DFT results

| Compound | Symmetry | Method | Computed bandgap [eV] |
|---|---|---|---|
| Cu2Ga2Sn | P-3m1 | HSE12 | 0.00 |